Calculated properties

PBE run on Mg2SiGeO6 (R3), gallium-for-silicon substitution (Ga_Si), 1 out of 4 finished: total spin moment per cell = 1 Bohr magnetons, maximum site-projected spin moment = 0.102 Bohr magnetons
AM05 run on LaSO (Cmce), N substituting for S, 8.33% N (remark: doubtful) finished: total spin moment per cell = 1 Bohr magnetons
PBEsol run on indium aluminum oxide InAlO3 (R32), nitrogen-for-oxygen substitution (N_O) (next to 2 Al and 2 In), x_N = 16.7% finished: total spin moment per cell = 1 Bohr magnetons
PBEsol run on ordered Sc0.5Ga0.5N (R-3m), neutral gallium vacancy (V_Ga), 28-site supercell (remark: doubtful) finished: total spin moment per cell = 0.436 Bohr magnetons, maximum site-projected spin moment = 0.041 Bohr magnetons
PW91 run on KSrCO3F (P-6m2), phosphorus-for-oxygen substitution (P_O), 1 out of 18 finished: total spin moment per cell = 1 Bohr magnetons, maximum site-projected spin moment = 0.714 Bohr magnetons
PBE run on Li5PCl2 (P2/m), magnesium-for-lithium substitution (Mg_Li) (site 4 of 5), 1 out of 20 finished: total spin moment per cell = 0.998 Bohr magnetons, maximum site-projected spin moment = 0.100 Bohr magnetons
PBE run on CaTi4P6O24 (R-3), neutral titanium self-interstitial (Ti_i), 35-site supercell finished: total spin moment per cell = 4 Bohr magnetons, maximum site-projected spin moment = 1.318 Bohr magnetons
rev-vdW-DF2 run on ordered W0.25Mo0.75Se2 (P-6m2), tin-for-molybdenum substitution (Sn_Mo) (site 1 of 2), 1 out of 9 (remark: doubtful) finished: total spin moment per cell = 0.151 Bohr magnetons, maximum site-projected spin moment = 0.050 Bohr magnetons
r2SCAN run on SnSiGe2 (P3m1), Sb substituting for Ge (site 1 of 6), 1 in 18 (remark: doubtful) finished: total spin moment per cell = 0.176 Bohr magnetons, maximum site-projected spin moment = 0.011 Bohr magnetons
LDA run on lead cadmium tin telluride Pb4CdSnTe6 (P-3m1), indium-for-lead substitution (In_Pb) (site 2 of 2), 1 out of 12 (remark: doubtful) finished: total spin moment per cell = 0.146 Bohr magnetons, maximum site-projected spin moment = 0.018 Bohr magnetons
PBEsol run on alpha-GaN, manganese-for-gallium substitution (Mn_Ga), 1 out of 18 (remark: doubtful) finished: total spin moment per cell = 4 Bohr magnetons
r2SCAN run on CsBe2BO3F2 (R32), neutral cesium self-interstitial (Cs_i), 36-site supercell finished: total spin moment per cell = 1 Bohr magnetons, maximum site-projected spin moment = 0.276 Bohr magnetons
PBE run on BN (I-4m2), neutral B vacancy, under -2% of biaxial strain in the (001) plane, 32-atom cell finished: total spin moment per cell = 3 Bohr magnetons, maximum site-projected spin moment = 0.360 Bohr magnetons
PBE+D3(BJ) run on β-InSe, neutral indium vacancy (V_In), 32-site supercell (remark: doubtful: the moment doesn't fit the electron count, so bands are partly filled on this k-mesh) finished: total spin moment per cell = 0.556 Bohr magnetons, maximum site-projected spin moment = 0.041 Bohr magnetons
SCAN run on TiSi5C6 (P3m1), scandium-for-titanium substitution (Sc_Ti), 1 out of 4 finished: total spin moment per cell = 1 Bohr magnetons, maximum site-projected spin moment = 0.253 Bohr magnetons
PBEsol run on In5Al3P2Sb6 (Pm), neutral indium on the antimony site (In_Sb) (site 4 of 6), 32-site supercell (remark: doubtful) finished: total spin moment per cell = 0.149 Bohr magnetons, maximum site-projected spin moment = 0.009 Bohr magnetons
LDA run on Ge2SiN4 (I-42d), neutral germanium vacancy (V_Ge), 28-site supercell finished: total spin moment per cell = 4 Bohr magnetons, maximum site-projected spin moment = 0.249 Bohr magnetons
r2SCAN+D3(BJ)-ATM run on MgGa2GeN4 (I-4), neutral Ge vacancy, 40-atom cell finished: total spin moment per cell = 4 Bohr magnetons, maximum site-projected spin moment = 0.622 Bohr magnetons
PW91 run on zinc oxide ZnO (I4/mmm), neutral zinc vacancy (V_Zn), (001)-oriented, in-plane biaxial strain of -0.8%, supercell size 32 atoms (remark: doubtful: the moment doesn't fit the electron count, so bands are partly filled on this k-mesh) finished: total spin moment per cell = 1.877 Bohr magnetons, maximum site-projected spin moment = 0.131 Bohr magnetons
PBE run on WMoS2Se2 (P3m1), bismuth-for-selenium substitution (Bi_Se) (site 1 of 4), 1 out of 12 (remark: doubtful) finished: total spin moment per cell = 0.000 Bohr magnetons, maximum site-projected spin moment = 0.000 Bohr magnetons
PBE0 run on nickel oxide NiO (R-3m), copper-for-nickel substitution (Cu_Ni), 1 out of 14 finished: total spin moment per cell = 1 Bohr magnetons, maximum site-projected spin moment = 1.646 Bohr magnetons
LDA run on 2H-MoTe2 (P63/mmc), Fe substituting for Mo, 1 in 8 finished: total spin moment per cell = 2 Bohr magnetons, maximum site-projected spin moment = 2.201 Bohr magnetons
PBEsol run on BAs (I-4m2), neutral boron on the arsenic site (B_As), (001)-oriented, in-plane biaxial strain of -0.8%, supercell size 32 atoms finished: total spin moment per cell = 0.003 Bohr magnetons, maximum site-projected spin moment = 0.000 Bohr magnetons
B3LYP run on wurtzite AlN (P6_3mc), oxygen-for-nitrogen substitution (O_N), x_O = 25% (remark: doubtful) finished: total spin moment per cell = 0.440 Bohr magnetons, maximum site-projected spin moment = 0.062 Bohr magnetons
mBJ run on α-quartz SiO2 (P3_121), nitrogen-for-oxygen substitution (N_O), 1 out of 18 finished: total spin moment per cell = 1 Bohr magnetons, maximum site-projected spin moment = 0.610 Bohr magnetons
PBEsol run on Li4GeO4 (Cmcm), V substituting for Ge, 1 in 4 finished: total spin moment per cell = 1 Bohr magnetons, maximum site-projected spin moment = 0.864 Bohr magnetons
PW91 run on CO2 (P3121), B substituting for C, 1 in 9 finished: total spin moment per cell = 1 Bohr magnetons, maximum site-projected spin moment = 0.114 Bohr magnetons
PW91 run on magnesium zinc oxide MgZn5O6 (R3), neutral zinc vacancy (V_Zn) (site 1 of 3), 24-site supercell finished: total spin moment per cell = 1.953 Bohr magnetons, maximum site-projected spin moment = 0.357 Bohr magnetons
SCAN run on sulvanite-type Cu3TaS4 (P-43m), bismuth-for-sulfur substitution (Bi_S), 1 out of 16 (remark: doubtful: the moment doesn't fit the electron count, so bands are partly filled on this k-mesh) finished: total spin moment per cell = 0.553 Bohr magnetons, maximum site-projected spin moment = 0.103 Bohr magnetons
PBEsol run on HfO2 (P42/nmc), Y substituting for Hf, 1 in 8 finished: total spin moment per cell = 0.989 Bohr magnetons, maximum site-projected spin moment = 0.067 Bohr magnetons
r2SCAN+D3(BJ)-ATM run on ordered In0.4Ga0.6Sb (P1), neutral gallium vacancy (V_Ga) (site 2 of 3), 30-site supercell (remark: doubtful) finished: total spin moment per cell = 1 Bohr magnetons, maximum site-projected spin moment = 0.115 Bohr magnetons
PBEsol run on cesium zinc bromide Cs3ZnBr5 (I4/mcm), copper-for-zinc substitution (Cu_Zn), 1 out of 4 finished: total spin moment per cell = 1.001 Bohr magnetons, maximum site-projected spin moment = 0.422 Bohr magnetons